Simulation summary

TiPbCSn (#156) by MACE-MPA-0 (machine-learned potential) → lowest optical-branch frequency at the BZ center (negative for an imaginary mode) -32.50 cm-1
Fe₇Sn₄ (#187) by AM05 (remark: doubtful: it includes the strain energy of another functional's geometry) → formation energy 0.20 eV per atom
Li2TaNbO6 (R-3), -1.5% uniaxial strain along [11-20] by MACE-MPA-0 (machine-learned potential) → strain energy 1.718 meV/atom, uniaxial stress (+ tensile, − compressive) -3.319 GPa
AuIn₂Sn₂ (#41) by MACE-MPA-0 (machine-learned potential) → average volume per atom 25.8 Å3/atom
ordered Sn₀.₁Si₀.₄Ge₀.₅ (#44), +2% biaxial strain in the (001) plane by PET-OMAD-S (machine-learned potential) → strain energy 5.859 meV/atom, avg. in-plane stress (+ = tension) 2.046 GPa
ordered Sc₀.₅In₀.₅N (#166) by PET-MAD-S 1.6 (machine-learned potential) (remark: without LO-TO splitting) → ω_max(Γ) 643 cm-1
anatase hafnium oxide by MS2 (remark: doubtful: it includes the strain energy of another functional's geometry) → relative energy vs. the P21/c polymorph 31.70 meV/atom
Ba₂AsSbS₆ (#225) by PET-OMAD-S (machine-learned potential) → formation energy -0.90 eV per atom
orthorhombic La-123 by DFT-r2SCAN → cell length a 3.881 Å, b lattice parameter 3.926 Å, c lattice constant 11.76 Å, calculated density 6.638 g/cc, average nearest-neighbor distance 2.105 Å, shortest Ba nearest-neighbour distance 2.771 Å [lab value: a = 3.923, c = 11.782 Å (La-123 structure, X-ray diffraction, on the paper's own axes)]
ordered Hf₀.₆Zr₀.₄N (#166), +2% uniaxial strain along [1-100] by DFT-r2SCAN → average volume per atom 11.8 Å3/atom
Ga3Al2InN6 (P31m) by rev-vdW-DF2 → average volume per atom 12.0 Å3/atom
WMoN2 (P3m1), -1% biaxial strain in the (10-10) plane by revPBE → average volume per atom 11.9 Å3/atom